N$_2$H$_4$ adsorbed on the bare (111) facet of Ni, adsorbed without dissociation, 1.20/nm²
functional: rev-vdW-DF2
shortest adsorbate–surface N–Ni distance: 2.02 Å